Computed values

Compound & Space group & System & Theory & Remark & Average electron effective mass [m_0] & measured \\
\hline
LaBiGa$_2$O$_6$ & P$\bar{3}$m1 & - & vdW-DF2 & - & 0.58 & - \\
Ge2N2O & Cmc21 & -1% biaxial strain in the (010) plane & AM05 & - & 0.33 & - \\
Li$_6$Hf$_2$O$_7$ & C2/c & +2.4% [100] uniaxial strain & GGA-PBE & - & 0.85 & - \\
Mg$_4$GeSiO$_8$ & P3m1 & +1.6% [0001] uniaxial strain, lateral dimensions fixed & GLLB-SC & doubtful: the differences between the cells may be largely numerical noise or rounding & 0.51 & - \\
MgCdPb2O4 & P4mm & - & rev-vdW-DF2 & - & 0.69 & - \\
In$_2$Ga$_2$P$_3$As & Pmm2 & +2% [100] uniaxial strain, lateral dimensions fixed & GGA-PBEsol & - & 0.05 & - \\
HfTiSi$_2$O$_8$ & I$\bar{4}$m2 & - & GGA-PBE & doubtful & 3.51 & - \\
thortveitite-type Mg$_2$P$_2$O$_7$ & - & -0.8% (001) biaxial strain & PBE+D3(BJ) & - & 0.46 & - \\
Al$_3$P$_2$As & Cc & - & GGA-PBEsol & doubtful & 0.32 & - \\
In4SeS3 & P1 & +1.5% biaxial strain in the (001) plane, other dimensions held & PBE+D3(BJ) & - & 0.26 & - \\
SbTaO$_4$ & Cmmm & - & LDA & - & 0.39 & - \\
HfSnSi$_2$O$_8$ & P2 & - & GGA-PBE & - & 0.46 & - \\
rock salt MgS & - & applied [001]–[110] shear of +5.4% & optB88-vdW & - & 0.35 & - \\
Ba3HfSn2O9 & Pmmm & on the lattice of Ba3HfTi2O9 & mBJ & - & 0.34 & - \\
InB$_3$O$_6$ & C2 & - & GGA-PBE & - & 0.60 & - \\
Pb$_4$S$_2$SeTe & Pm & +0.75% (100) biaxial strain & rev-vdW-DF2 & - & 0.28 & - \\
BaSnS$_2$ & P2$_1$/c & - & GGA-PBEsol & doubtful & 0.34 & - \\
21R-SiC & R3m & - & PBE+D3(BJ) & - & 0.52 & SiC (phase not stated): electron mass 0.6 m_e \\
Sn$_2$SiGeO$_8$ & Pmmm & - & r2SCAN+D3(BJ) & - & 0.25 & - \\
FeGa3 & P42/mnm & +1.2% biaxial strain in the (001) plane & r²SCAN & - & 1.01 & - \\
ZrSiN$_2$O & Cc & - & GGA-PBEsol & - & 2.13 & - \\
B$_4$N$_3$P & Cm & - & GGA-PBE & - & 0.44 & - \\
ZnS & P6$_3$mc & (0001)-plane biaxial strain: +1.6%, cell clamped out of plane & r²SCAN & - & 0.19 & unstrained ZnS (hexagonal (C6v)): electron mass 0.28 m_e (single crystal) \\
Al$_3$As$_2$Sb & Pm & - & PBE+D3(BJ) & - & 0.12 & - \\